{"compound": "bare hexagonal La2O3(0001)", "system": "ordered monolayer of the thiol C18H38S (R-SH → RS* + H*, R = octadecyl, H* on a surface anion), 4.99 molecules per nm², 2 per cell", "method": "rev-vdW-DF2", "remark": "this kind of calculation missed its lab check; such tilts were far too large; includes a rearrangement of the surface", "mean θ_tilt (tail axis to surface normal) [degrees]": 39}
{"compound": "gas-phase dissociative electron attachment e⁻ + Y(iPr)Cl2 → Y(iPr)Cl + Cl⁻", "method": "r²SCAN-D4//ωB97X-D3(BJ)", "remark": "not checked against measurements", "minimum energy thermochemically required for the reaction at 0 K [eV]": 1.80}
{"compound": "monoclinic ZrO2", "space_group": "P21/c", "system": "Fe on Zr's site, charge -1, 5 unpaired electrons, no free-carrier scattering, averaged over directions", "method": "r²SCAN + T-matrix and Boltzmann transport", "remark": "this method missed its lab check on dopants that give free carriers; the defect's scattering is probably a little low; leaves out scattering by the defect's spin or reorientation; the host's anharmonic force constants fit less well than usual", "n_defect for a 10% reduction in κL at room temperature [cm^-3]": 6.1e+19}
{"compound": "organosilicate glass (SiCOH) with CH3/Si = 1/3 (Si30C10O55H30 model)", "system": "reaction Si-O + HBr → Si-Br + H-O of one molecule with one Si-O bond, one representative site, d(Si–O) = 1.62 Å, ∠Si–O–Si = 137°, attacked Si bound to 4 O, leaving O to 2 Si", "method": "r²SCAN+rVV10", "remark": "the glass is a bond-switching model", "calculated Eg(Γ) before the molecule arrives [eV]": 6.16, "calculated band gap Eg of the simulation cell (Γ point, pre-reactive complex) [eV]": 5.50}